Calculated properties

crystal; space group; system; theory; remark; result
Ag3AsSe4(100) surface; Pmn2_1; 11.9 Å thick layer; PET-OMat-S (machine-learned potential); -; surface energy per unit area 0.17 J/m^2
matlockite-type BaFI(100) surface; -; 6.9 Å thick layer; AM05; -; conduction band minimum below the vacuum level 0.74 eV
BaMgAuAg; R3m; (11-20) surface, 4.7 Å film; r²SCAN+SOC; -; DOS within ~0.2 eV of EF 0.360 states/eV per atom
GaSF; Pnnm; two-dimensional structure, 4L; rVV10; -; cleavage energy Ecl 0.46 J/m^2
MgTiCuIn intermetallic; -; film with its surfaces parallel to the (110) planes, ~11 Å thick, outermost In replaced by Ga; DFT-PBEsol; -; "mean nearest-neighbour distance 2.650 angstrom; thickness d from the bottommost to the topmost atom 8.916 angstrom; first-neighbor distance from a substitutional site to the film's host atoms 2.810 angstrom"
MnBaS2O8; R-3; Cl_{O} (3-fold site), 1-in-32 replacement; DFT (r2SCAN); doubtful: a label or description may not fit the structure that was computed; mean dopant–nearest-neighbour distance 2.385 angstrom
GaAl3N2As2; P1; -; rMS-RPBEl; -; calculated Eg 0.00 eV
ordered Rb4PtAs1.5P0.5; Cm; -; DFT (r2SCAN); -; "DOS within ~0.4 eV of EF 0.698 states/eV per atom; Rb4PtAs2–Rb4PtP2 mixing energy (R-3m endmembers as reference) -0.203 meV atom⁻¹"